DFT results

## one Se atom on freestanding graphene with a di-vacancy, at the transition state for permeation
r2SCAN+rVV10 results
remark: bonds of the sheet break open
net spin moment: 0.00 μB